{"compound": "AuAg2Sn", "space_group": "P4/mmm, no. 123", "system": "neutral antisite gold on the silver sublattice, 32-atom cell, from the pure elements", "method": "DFT (r2SCAN)", "formation energy [eV]": 0.0}
{"compound": "ScNi4Cu", "space_group": "F-43m", "system": "neutral Cu vacancy, 24-atom cell, from the pure elements", "method": "DFT (LDA)", "remark": "doubtful: it includes the strain energy of another functional's geometry", "formation energy [eV]": 1.9}
{"compound": "HfRuPtSi2", "space_group": "I-4m2, no. 119", "method": "WC", "density of states within about 0.2 eV of the Fermi level [states/eV per atom]": 0.364}
{"compound": "Zr5Pb3P", "space_group": "P6_3/mcm, no. 193", "system": "neutral zirconium vacancy defect (17-fold site), 36-atom cell", "method": "HSEsol", "density of states within about 0.4 eV of the Fermi level [states/eV per atom]": 0.466}
{"compound": "LaPtAuSi2 (100)", "space_group": "P4/nmm, no. 129", "system": "6.5 Å film", "method": "DFT (r2SCAN)", "theoretical band gap [eV]": 0.0}
{"compound": "cubic CdS", "space_group": "F-43m, no. 216", "method": "PBEsol0", "longitudinal speed of sound in a polycrystal [km/s]": 4.340, "transverse speed of sound in a polycrystal [km/s]": 1.970, "elastic Debye temperature [K]": 227.2, "experimental value": "CdS (P63mc): longitudinal speed of sound 4.5 km/s (300 K), Debye temperature 219 K; CdS (hexagonal, point group 6mm, P63mc): transverse speed of sound 1800 m/s (single crystal, shear mode)"}
{"compound": "Ag2GaS3", "space_group": "Cc, no. 9", "system": "substitutional arsenic on the sulfur site (site 3 of 3), 1 in 24", "method": "TM", "density of states within about 0.4 eV of the Fermi level [states/eV per atom]": 0.536}
{"compound": "CrIr5 (010)", "space_group": "Cmmm, no. 65", "system": "11.4 Å film", "method": "DFT (PBEsol)", "surface energy [J/m²]": 3.1}